Computed values

When the (100) In2SrI4 surface (space group C2/m) (6.1 Å thick) is calculated with HSE, the calculated direct band gap is 3.346 eV.

When Ni2FePt2Si2 (space group C2/m) is calculated with SevenNet-0 (machine-learned potential), the polycrystalline shear wave velocity is 1.676 km/s and the Debye temperature (elastic) is 242.1 K.

When substitutional indium on the iridium site (InIr) in Al3CuIr2Hf3 (space group P31m) (1 in every 6 substituted) is calculated with DFT-LDA, the density of states within about 0.4 eV of the Fermi energy is 0.409 states/eV per atom.

We ran r²SCAN on substitutional cobalt on the gold site (CoAu) in Au2Nb (space group P6/mmm) (1 in every 18 substituted) and found that its density of states within about 0.4 eV of the Fermi energy is 0.375 states/eV per atom.

When W2Hf2C3Si (space group P63/mmc) is calculated with GGA-PBEsol, the bulk modulus is 248 GPa.

When substitutional scandium on the platinum site (ScPt) (next to 3 Pt and 3 Te) in mitrofanovite Pt3Te4 (1 in every 12 substituted) is calculated with HSE, the density of states within about 0.4 eV of the Fermi energy is 0.313 states/eV per atom.

We ran r²SCAN on Al2CuAgSe4 (space group I-42m) and found that its a-axis length is 5.595 angstrom and its lattice parameter c is 11.77 angstrom.

When the neutral selenium vacancy (VSe) (site 1 of 4) in TaZr2HfSe8 (space group C2/m) (simulation box of 24 atoms) is calculated with BEEF-vdW, the density of states within about 0.4 eV of the Fermi energy is 0.353 states/eV per atom.

We ran r²SCAN on substitutional platinum on the iridium site (PtIr) (site 1 of 3) in AlIr5 (space group Cmmm) (1 in every 30 substituted) and found that its density of states within about 0.4 eV of the Fermi energy is 0.815 states/eV per atom.

When the neutral selenium vacancy (VSe) in Cd3Se2Te (space group I-4m2) (simulation box of 30 atoms) is calculated with SOGGA, the calculated largest gap near EF is 0.993 eV and the calculated occupied-unoccupied gap is 0.993 eV.

When substitutional sulfur on the tellurium site (STe) in InCuSiTe4 (space group I-4) (1 in every 20 substituted) is calculated with GGA-PBEsol, the substitution energy E_sub is -0.63 eV.

We ran HSE on substitutional iron on the gallium site (FeGa) (site 2 of 3) in AlGa3In3As7 (space group Cm) (1 in every 9 substituted) (remark: doubtful: it includes the strain energy of another functional's geometry) and found that its substitution energy E_sub is 1.30 eV.

We ran HISS on Ge substituting for Cu (4-fold site) in Cu4O3 (space group I41/amd) (1 in 16) and found that its net spin magnetization integrated over the cell is 7 Bohr magnetons and its maximum site-projected spin moment is 0.760 Bohr magnetons.

When a neutral Si-on-Ga antisite in Ca2Ir2GaSi (space group P4mm) (24-atom cell, from the pure elements) is calculated with SevenNet-l3i5 (machine-learned potential), the energy of formation is -0.70 eV.

We ran HSE on the (100) surface of Pt3Pd7 (space group C2/m) (6.9 Å film) and found that its calculated band gap is 0.00 eV.

When substitutional cadmium on the zinc site (CdZn) in ZnHg3S4 (space group P-43m) (1 in every 4 substituted) is calculated with DD-r2SCANH, the calculated largest gap near EF is 0.972 eV and the calculated occupied-unoccupied gap is 0.972 eV.